Computed values

The etch step (*Si)2(*SiCl)SnCl + HCl(g) → (*Si)2SnCl2 + *SiHCl (HCl breaking the Sn-Si dimer bond; Sn in place of the reacting Si atom) on Cl-terminated Si(100)-(2×1) (one Cl per dimer atom) (simulation cell of 1.18 nm²) was studied in r²SCAN+rVV10, where its zero-point correction to the activation barrier (from the adsorbed state) equals -0.06 eV, its zero-point correction to the transition-state energy (relative to the separated reactants) equals -0.03 eV, its zero-point correction to the adsorption energy before reaction equals 0.03 eV and its zero-point correction to the reaction energy (from the separated reactants to the product) equals 0.06 eV. Within r²SCAN+rVV10 on rev-vdW-DF2 geometries, an ordered monolayer of the thiol C11H25NS (R-SH → RS* + ½ H2, R = 11-aminoundecyl) on bare Cu(111) (3.64 molecules per nm², 1 per cell) (remark: not checked against measurements; without the metal adatoms that real thiolates bind) is found to have a reaction energy per molecule (from the uncoated surface and the gas, negative if favourable) of -2.39 eV. Within PBEsol (partly with r²SCAN force constants) + T-matrix and Boltzmann transport, an Y_Zn center in GaInO4Zn in No. 160 (ordered structure, +1 charge state, defect concentration 1×10²⁰ cm⁻³, electron-phonon scattering neglected) (remark: the same calculation in r2SCAN missed its lab check on dopants that give free carriers; the defect's scattering is probably a little low; the real, disordered material conducts heat much less well) is found to have a mean phonon-defect scattering rate (0.5 THz) of 0.039 ns⁻¹, a mean phonon-defect scattering rate (1 THz) of 0.59 ns⁻¹, a mean phonon-defect scattering rate (1.5 THz) of 5.5 ns⁻¹, a mean phonon-defect scattering rate (2 THz) of 20 ns⁻¹, a mean phonon-defect scattering rate (3 THz) of 62 ns⁻¹ and a mean phonon-defect scattering rate (4 THz) of 21 ns⁻¹. Within r²SCAN-D4//PBE0-D3(BJ), the gas-phase reaction Ru(hfac)2(CO)2 + NH3 → Ru(NH2)(hfac)(CO)2 + Hhfac (hfac: hexafluoroacetylacetonato) (remark: not checked against measurements) is found to have a reaction enthalpy at 298 K of 145.1 kJ/mol. SiHN(C(CH3)(NCH(CH3)2))(CH(CH3)2)* → iPr-amd* + SiH* on Co(0001) (iPr-amd: N,N'-diisopropylacetamidinate) was studied in RPBE//rev-vdW-DF2, where its activation barrier from the adsorbed reactant equals 0.95 eV. Within r²SCAN+rVV10, polar orthorhombic (Pca21) HfO2 with Al on 6.25% of the cation sites, compensating vacancies on 1.56% of the O sites and uncompensated vacancies on 3.12% of the O sites (stress-free, one quasi-random Hf30Al2O61 cell) (remark: not checked against measurements) is found to have a lattice constant a of 5.211 Å, a lattice constant b of 4.989 Å and a lattice constant c of 5.011 Å. As on In's site in bixbyite In2O3 in Ia-3 (S6-symmetric In site, charge +2, no free-carrier scattering) was studied in r²SCAN + T-matrix and Boltzmann transport (remark: this method missed its lab check on dopants that give free carriers; the defect's scattering is probably a little low), where its threshold defect concentration (lowering the lattice thermal conductivity at 300 K by 10%) equals 1.3e+20 cm⁻³. CCCC(ads) on Ru(10-15) was studied in r²SCAN+rVV10//rev-vdW-DF2 (remark: the same calculation in rev-vdW-DF2 missed its lab check), where its formation energy (against CH4(g) and H2(g)) equals 5.51 eV.